Compound, Space group, Case, Functional, Remark, Result, measured
Zn2Au2InBa, C2/m, -, r²SCAN, -, lattice constant a 7.846 Å; cell parameter along the b axis 4.514 Å; c-axis lattice parameter 7.813 Å; density 9.324 g cm⁻³; average nearest-neighbor distance 2.829 Å; average nearest-neighbor distance around In (CN = 12) 2.997 Å, -
half-Heusler TiRhSb, F-43m, -, HSE, -, computed band gap 1.51 eV, -
NiMnBaSb2, F222, -, HSE, doubtful: it relaxed to a cell whose proportions differ from the given one's by over 8%, density of states within about 0.4 eV of the Fermi energy 0.211 states/eV per atom; spin polarisation in the vicinity of the Fermi level 84.45 %; maximum site-projected spin moment 4.379 μB, -
MoHfN, P4/nmm, -, HSE, -, ΔEf -1.21 eV per atom, -
Zn2Pd, Fm-3m, with the lattice vectors of PdAl2, LDA, -, computed band gap 0.00 eV, -
Au2RuCo, I-4m2, with the lattice vectors of RuRhAu2, OFR2, -, magnetic moment per atom 0.95 μB per atom, -
CuCa2SrBa, P4/mmm, -, GGA-PBEsol, -, resistivity ρ at 300 K 49.1 μΩ·cm, -
InAl2N3, Imm2, "+1% biaxial strain in the (010) plane, other dimensions held", r²SCAN, -, average nearest-neighbor distance 1.936 Å; min. In–1NN distance 2.149 Å; longest In bond length in the first coordination shell 2.184 Å, -
NbW4Ta3, Pmm2, -, GGA-PBEsol, -, lowest q = 0 optical phonon frequency ν_opt (minus sign if imaginary) 89.21 1/cm; electron-phonon mass enhancement parameter λ 0.903; average distance an electron travels between collisions at room temperature 2.085 nm, -
Te3SeO8, Ama2, -, PBEsol+D3(BJ), -, me* 1.05 m0, -
rock-salt barium monoxide, -, -, LDA, -, shear modulus (VRH average) 40.72 GPa; Young's modulus (Voigt–Reuss–Hill average) 105.6 GPa; elastic constant C11 156.2 GPa; elastic constant C12 51.38 GPa; elastic constant C44 34.36 GPa, "shear modulus 36.7 GPa (rock salt, 280 K, adiabatic, Hill average of single-crystal constants, ultrasonic pulse), C11 121 GPa (rocksalt), C12 49 GPa, C44 34.4 GPa (rocksalt)"
B5P2AsBiSb, P1, -, r²SCAN, -, ΔEf 0.08 eV per atom, -
Ti3S, R-3c, -, HSE, -, computed band gap 0.00 eV, "Ti3S (phase not stated): band gap 0 eV (metallic, no gap)"
BeZn3S3Se, R3m, -, SevenNet-l3i5 (machine-learned potential), -, incompressibility 71 GPa, -
Cd3CaO4, Pm-3m, -, PET-MAD-S 1.6 (machine-learned potential), -, lowest q = 0 optical phonon frequency ν_opt (minus sign if imaginary) 100.8 1/cm, -
HfSeH2, R3m, biaxially strained by -2.25% in the (0001) plane, HSE, without LO-TO splitting, highest-frequency Γ mode without LO–TO splitting 1522 1/cm, -